{"formula": "vitreous ZrO2", "case": "reaction Zr-O + H2O → Zr-OH + H-O of one molecule with one Zr-O bond, at one 2.05 Å bond picked as typical, with the attacked Zr bonded to 6 O, and the leaving O to 3 Zr at angles of 99° and 125° to the bond, with the molecule beside it, before it reacts", "xc": "r²SCAN+rVV10", "remark": "a learned potential made the glass; other bonds change too", "Zr–O distance for the scissile bond (attacked to departing atom) [angstrom]": 2.06, "distance between the attacked Zr and the O of the molecule [angstrom]": 3.24, "d(O_molecule–H_transferred) [angstrom]": 1.09, "distance between the leaving-group oxygen and the transferring hydrogen [angstrom]": 3.30}